DFT-r2SCAN run on spinel magnesium indium oxide [Fd3̄m], Va_O⁰, 28 atoms/cell finished: mean outward shift of the defect site's first shell of neighbours = 0.011 Å, largest shift of a host atom = 0.272 Å
DFT (LDA) run on TlVC2 [R3m], (11-20) surface, 7.0 Å film finished: computed band gap = 0.18 eV
DFT-PBE run on CoNi₂Si₆ [P3̄m1], (112̄0) facet, t_film = 7.6 Å finished: work function = 4.86 eV
DFT-HSE06 run on h-magnesium oxide [P6₃/mmc], Va_Mg⁰, 32 atoms/cell finished: computed widest gap near the Fermi level = 4.042 eV, computed gap between filled and empty levels = 0.471 eV, net spin moment of the cell = 2 μB, largest spin moment on one atom = 0.459 μB; vs experimental value: undoped MgO (magnesia, Fm-3m): band gap 7.8 eV